DFT results

crystal, space group, case, theory, result
Ba2CdAs2, Cmc21, -, DD-RSH-CAM with spin-orbit coupling, computed E_g^dir − E_g (DD-RSH-CAM) 0.00 eV
Gd3Si2O8Br, Pnma, "neutral Si vacancy, Si-rich", r²SCAN, defect formation energy 12.39 eV